Calculated properties

| compound | case | method | remark | net Si GPC at 200 °C [atoms/nm²] | net Ti GPC at 200 °C [atoms/nm²] | net Si GPC at 400 °C [atoms/nm²] | net Ti GPC at 400 °C [atoms/nm²] |
|---|---|---|---|---|---|---|---|
| two-step thermal ALD of TiSi₂ on Si/Ti-terminated C54-TiSi₂(131) (axes a < b < c) (Ti(N(CH₃)₂)4 pulse, then SiH₂I₂ pulse) | doses: 10 Pa for 2 s then 100 Pa for 10 s, with 5 s purges | a mean-field microkinetic model on rev-vdW-DF2 (worse than guessing on published processes) | this model missed its lab check; the model has no sink for the precursor's carbon, so any that stays limits growth; saturation is unsure, as dense layers rebuild the surface; no growth of TiSi2, with solid C favoured; that may be false, as this functional puts deposition too far uphill | 0.00 | 0.00 | 0.00 | 0.00 |